Crystal	System	Theory	Remark	Result
methyl-functionalized amorphous SiO2 (model of SiOCH) with 2.8 Si-CH3/nm² and 1.4 OH/nm²	reaction C5H9O2* + H* → tBuCOOH at a full inhibitor layer of pivalic acid (bound by tBuCOOH + OH* → C5H9O2* + H2O; 0.7 per nm²), surface cell area 1.45 nm²	rev-vdW-DF2//r2SCAN+rVV10	r2SCAN+rVV10 missed its lab check on layers' densities and losses; a lower path may exist; one patch of a glass that a learned potential made; the products lie above the transition state; the saddle may be that of another motion; the slab may have a lower form	kinetic barrier 0.85 eV
4H-SiC(000-1), with one H on each top C atom	etch step (*Si)3CH + H2O(g) → (*Si)3C(OH) + H2(g) (H2O replacing H), 0.98 nm² cell	r2SCAN+rVV10	this method missed its lab check on barriers; a lower path may exist; on the hexagonally stacked one of this polytype's two terraces	activation barrier relative to the adsorbed reactants 4.44 eV; energy of the transition state with respect to the infinitely separated reactants 4.28 eV; reverse barrier from the adsorbed products 2.90 eV; overall Ea (max. rise from any state to a later one, incl. desorption) 4.44 eV
clean W(110)	reaction SiMe2(nOct)(NMe2) → SiC11H26N* + CH3* (SiMe2(nOct)(NMe2) = (dimethylamino)dimethyl(octyl)silane), surface cell area 1.48 nm²	rev-vdW-DF2//r2SCAN+rVV10	r2SCAN+rVV10 missed its lab check on barriers; crowded by its periodic images	activation energy from the adsorbed state 0.64 eV; energy of the transition state with respect to the separated reactants -1.26 eV
a-HfO2 with an OH site density of 6.7 sites/nm²	reaction C2H5O* + H2 → EtOH + H* at a full inhibitor layer of ethanol (bound by EtOH + OH* → C2H5O* + H2O; 5.9 per nm²), surface cell area 1.19 nm²	r2SCAN+rVV10	this method missed its lab check on layers' densities and losses; one patch of a glass that a learned potential made; the reference surface relaxed to a lower form	activation energy from the adsorbed state 1.17 eV; energy of the transition state with respect to the separated reactants 1.03 eV; final-state energy with products adsorbed, relative to reactants at infinite separation 0.93 eV; reaction energy to the fully separated products, referenced to the separated reactants 1.65 eV; desorption energy of the gaseous by-product 0.72 eV
Si(100)-(2×1), with one H on each dimer atom	etch step (*Si)2(*SiH)SiF + HF(g) + H2O(g) → (*Si)2SiF2 + *SiH2 + H2O(g) (HF breaking the Si-Si dimer bond, with H2O as the proton's relay; biaxially strained by -2%), 1.14 nm² cell	RPBE//r2SCAN+rVV10	r2SCAN+rVV10 missed its lab check on barriers	activation barrier relative to the adsorbed reactants 1.50 eV; energy of the transition state with respect to the infinitely separated reactants 1.19 eV; reverse barrier from the adsorbed products 2.02 eV
amorphous TiO2 with 4.1 OH per nm²	reaction C2H5O* + H2 → EtOH + H* at a full inhibitor layer of ethanol (bound by EtOH + OH* → C2H5O* + H2O; 4.1 per nm²), 1.46 nm² cell	ωB97M-V//r2SCAN+rVV10	r2SCAN+rVV10 missed its lab check on layers' densities and losses; one patch of a glass that a learned potential made	activation energy from the adsorbed state 1.48 eV; energy of the transition state with respect to the separated reactants 1.37 eV; final-state energy with products adsorbed, relative to reactants at infinite separation 0.91 eV; reaction energy to the fully separated products, referenced to the separated reactants 1.41 eV; desorption energy of the gaseous by-product 0.50 eV
clean Mo(110)	reaction HfCp(OMe)3 → C8H13HfO3* + H* (by C-H scission; HfCp(OMe)3 = (cyclopentadienyl)trimethoxohafnium), surface cell area 1.12 nm²	optB88-vdW//r2SCAN+rVV10	r2SCAN+rVV10 missed its lab check on barriers	activation energy from the adsorbed state 0.70 eV; energy of the transition state with respect to the separated reactants -2.30 eV
clean Ru(0001)	reaction HfCp(NMe2)3 → Hf(C5H5)(NMe2)2* + NMe2* (HfCp(NMe2)3 = (cyclopentadienyl)tris(dimethylamido)hafnium) at a full inhibitor layer of CF3COOH (bound by CF3COOH → C2O2F3* + ½ H2; 6.3 per nm²), less one molecule per cell,, surface cell area 1.57 nm²	r2SCAN+rVV10	not checked against measurements; an unconfirmed saddle; the adsorbed precursor is ionized, so this holds only at about one per cell; the inhibitors move aside, over an unknown barrier	activation energy from the adsorbed state 1.66 eV
β-Si3N4(0001) with 6.0 Si-H/nm² and 6.0 NH/nm²	reaction aniline → NHPh* + H* (by N-H scission, opening one of the surface's Si-N bonds), surface cell area 1.50 nm²	ωB97M-V//r2SCAN+rVV10	r2SCAN+rVV10 missed its lab check on barriers	activation energy from the adsorbed state 2.13 eV; energy of the transition state with respect to the separated reactants 1.43 eV
(2×1) Ge(100) with Cl on every dimer atom, one each	etch step Cl2(g) → Cl (on its neighbour Ge) + Cl (on the site's own Ge), with the surface's Ge-Ge (the named bond) parted (the first reaction of Cl2 near the Ge-Ge back bond of (*Ge)2GeCl2; once the site has reacted with 1 Cl2), 1.28 nm² supercell	RPBE//r2SCAN+rVV10	r2SCAN+rVV10 missed its lab check on barriers; another bond may react more easily; includes the strain of a crowded layer	activation barrier relative to the adsorbed state 0.82 eV; ETS − E_separated reactants 0.99 eV; energy barrier for the back reaction 2.12 eV; max_(i<j) (Ej − Ei) along the reaction path 0.99 eV
Cu2O(100) slab with 5.6 bridge-bonded OH per nm² (native Cu oxide model)	reaction C2H3O2* + H2 → AcOH + H* at a full inhibitor layer of acetic acid (bound by AcOH + OH* → C2H3O2* + H2O; 5.6 per nm²), surface cell area 1.43 nm²	optB88-vdW//r2SCAN+rVV10	r2SCAN+rVV10 missed its lab check on layers' densities and losses; a lower path may exist; the reference surface relaxed to a lower form	activation energy from the adsorbed state 0.92 eV; energy of the transition state with respect to the separated reactants 0.86 eV
Si0.5Ge0.5(100)(2×1) with one F per dimer atom	etch step (*Si)2(*SiF)GeF + HF(g) → (*Si)(*SiF)GeF2 + *SiH (HF breaking the Ge-Si back bond), four-coordinate germanium site, initial bond distances 1.74 Å to fluorine and 2.40, 2.41 and 2.46 Å to silicon, 1.22 nm² cell	rev-vdW-DF2//r2SCAN+rVV10	r2SCAN+rVV10 missed its lab check on barriers; one random arrangement of the alloy	activation barrier relative to the adsorbed state 1.73 eV; ETS − E_separated reactants 1.24 eV; energy barrier for the back reaction 1.17 eV
bare (100) face of TiN	reaction [C4H9O3P]H* + MoCl5 → [C4H9O3P]MoCl4* + HCl at a full inhibitor layer of butylphosphonic acid (bound by BuPO3H2 → PC4H10O3* + ½ H2; 5.6 per nm²), surface cell area 1.78 nm²	optB88-vdW//r2SCAN+rVV10	not checked against measurements; from a constrained structure, not a true saddle; the adsorbed precursor is ionized, so this holds only at about one per cell	activation energy from the adsorbed state 6.40 eV
H-covered diamond(001)-2×1	reaction H* + H* → H2(g) (recombinative desorption) at the two atoms of one dimer (C-H and C-H), 1.01 nm² supercell	r2SCAN+rVV10	this method missed its lab check on barriers; a spin crossing wasn't calculated; its electronic state is in doubt; the saddle may be that of another motion	activation energy barrier (Ea) 4.51 eV; reverse barrier from the adsorbed products 0.74 eV; effective energy barrier including the desorption step (largest climb from any state to any later state) 4.51 eV
a-Al2O3 with an OH site density of 7.2 sites/nm²	reaction C4H12NSi* + H2 → C4H13NSi + H* at a full inhibitor layer of bis(dimethylamino)dimethylsilane (bound by SiMe2(NMe2)2 + H* → SiC4H12N* + C2H7N; 1.8 per nm²), surface cell area 1.11 nm²	ωB97M-V//r2SCAN+rVV10	r2SCAN+rVV10 missed its lab check on layers' densities and losses; one patch of a glass that a learned potential made; the slab has a lower form	activation energy from the adsorbed state 2.69 eV; energy of the transition state with respect to the separated reactants 2.54 eV; final-state energy with products adsorbed, relative to reactants at infinite separation 1.43 eV; reaction energy to the fully separated products, referenced to the separated reactants 2.21 eV; ΔEr for non-interacting reactants going to non-interacting products, with the surface annealed 2.03 eV; desorption energy of the gaseous by-product 0.78 eV
amorphous WO3 surface bearing 4.1 OH groups per square nanometer, a model of the native oxide on W metal	reaction O-H* + Ru(dmpd)2 → O-Ru(dmpd)* + Hdmpd (Ru(dmpd)2 = bis(2,4-dimethylpentadienyl)ruthenium), surface cell area 1.46 nm²	HSE06-D3(BJ)//r2SCAN+rVV10	r2SCAN+rVV10 missed its lab check on barriers; a lower path may exist; one patch of a glass that a learned potential made; the saddle may be that of another motion	activation energy from the adsorbed state 0.29 eV; energy of the transition state with respect to the separated reactants -0.95 eV
bare bixbyite In2O3(111)	ligand transfer O* + Hacac → O-H* + acac*, which hands acac to a top In atom (originally bonded to 5 O), 1.78 nm² cell	ωB97M-V//r2SCAN+rVV10	not checked against measurements	activation barrier relative to the adsorbed state 0.32 eV; ETS − E_separated reactants -1.24 eV; energy barrier for the back reaction 0.78 eV; max_(i<j) (Ej − Ei) along the reaction path 0.32 eV
clean GaP(110)	reaction PH3(g) → PH2* + H* (dissociative adsorption; PH2 goes to the Ga atom and H to the P atom) at two bonded surface atoms (bare Ga and bare P), 1.25 nm² cell	r2SCAN+rVV10	this method missed its lab check on barriers	energy barrier relative to the adsorbed reactants 1.26 eV; barrier height measured from the separated reactants 0.38 eV; backward energy barrier 1.24 eV